DFT results

Ga substituting for Ge in Mg2GeO4 (Imma) (1 in 4) was studied in BEEF-vdW, where its total magnetization of the cell equals 0.999 μ_B and its highest spin moment of any atom equals 0.140 μ_B.
A (100) slab of BaCdBiF (about 9 Å thick (on the ordered crystal's own axes), with P for the outermost Bi) was studied in HSE06 hybrid DFT, where its calculated VBM–CBM gap equals 0.94 eV.
Neutral interstitial vanadium in VZn$_3$Ga$_3$ (#166) (28-atom cell, from the pure elements) was studied in DFT (PBEsol), where its defect formation enthalpy ΔH$_f$ equals 0.24 eV.
Neutral interstitial Sn in ZrTi$_2$SnS$_8$ (#10) (24-atom cell) was studied in PBEsol+DMFT, where its max. long-lived d moment (PM state) equals 0.248 μ_B and its largest instantaneous d-electron local moment equals 1.479 μ_B.